Computed values

Task: estimate the SevenNet-l3i5 (machine-learned potential) result for Al6CuRu2 (C2/m, No. 12) (under uniaxial strain of +2.4% in the [100] direction) (remark: doubtful: it relaxed to a cell whose proportions differ from the given one's by over 8%).
Answer: volume 14.1 Å³ per atom

Task: estimate the r2SCAN result for Sb2CrO2S3 (I4/mmm, No. 139) (alternating spin-up and spin-down (101) planes).
Answer: density of states within about 0.4 eV of the Fermi level 0.383 states/eV per atom and largest spin moment on one atom 2.938 μB

Task: estimate the PBEsol+DMFT result for Ni6RhMn (Fmmm, No. 69).
Answer: largest lasting moment of a d shell in the paramagnet 3.471 μB and largest instantaneous moment of a d shell 3.651 μB

Q: What does HSE06 give for SnGe2Br6 (C2/m, No. 12)?
A: The mean electron mass is 0.40 electron masses.

Task: estimate the PBEsol result for RuMnSc10 (P-1, No. 2).
Answer: energy of formation -0.08 eV per atom

Q: What does r2SCAN give for CuAu-I ordered In0.5Ga0.5As?
A: The density is 5.435 g/cm³, the mean distance to the nearest neighbour is 2.518 Å, the lattice constant a is 4.153 Å, the lattice constant c is 5.922 Å and the mean distance from the As site to its 4 nearest neighbours is 2.552 Å.

Q: What does rMS-RPBEl give for NiMn3Si4 (R3, No. 146)?
A: The net moment is 0.15 μB per atom.

Task: estimate the SevenNet-l3i5 (machine-learned potential) result for SnAu3Mg4 (R-3m, No. 166).
Answer: shear modulus (Hill average) 6.86 GPa, Young's modulus (Hill average) 19.91 GPa, elastic constant C11 86.40 GPa, elastic constant C12 65.56 GPa, elastic constant C13 55.91 GPa and elastic constant C33 87.16 GPa

Q: What does PBEsol give for Co5Zr4Mg (P4/mmm, No. 123) (remark: doubtful)?
A: The net moment is 0.21 μB per atom.

Task: estimate the PBEsol result for InGdS2 (R-3m, No. 166).
Answer: volume 25.0 Å³ per atom

Task: estimate the rVV10 result for C3H6Te (P21/c).
Answer: volume 11.0 Å³ per atom

Task: estimate the MACE-MPA-0 (machine-learned potential) result for PtPd3Mo4 (Fmm2, No. 42).
Answer: bulk modulus 235 GPa

Task: estimate the PET-MAD-S 1.6 (machine-learned potential) result for Mg4ZnSe2Te3 (Cm).
Answer: energy of formation -1.09 eV per atom

Q: What does WC give for CSi7 (P-4m2)?
A: The volume is 17.3 Å³ per atom.

Q: What does HSE06 give for Au5Mo (P2/m, No. 10) (+0.8% (001) biaxial strain)?
A: The density of states within about 0.4 eV of the Fermi level is 0.321 states/eV per atom and the largest spin moment on one atom is 2.723 μB.

Task: estimate the SevenNet-0 (machine-learned potential) result for Al6AgCo (R3m, No. 160).
Answer: bulk modulus 87 GPa